Calculated properties

A neutral H interstitial in RuNiAl12 (Amm2) (28-atom cell) was studied in DFT (LDA), where its DOS within ~0.4 eV of EF equals 0.402 states/eV per atom.
A Ca dopant on a Sn site (CaSn) in Ru1 Sn2 (I4/mcm) (site fraction 1/16) was studied in r2SCAN+SOC, where its DOS within ~0.4 eV of EF equals 0.619 states/eV per atom.
Ca1 Si3 (I4/mmm) was studied in DFT-PBEsol, where its DOS within ~0.4 eV of EF equals 0.350 states/eV per atom.
A neutral Hf-site vacancy (VHf) (site 1 of 2) in Hf3 N6 Nb2 Zr1 (P-6m2) (48-atom supercell) was studied in HISS, where its DOS within ~0.4 eV of EF equals 0.213 states/eV per atom.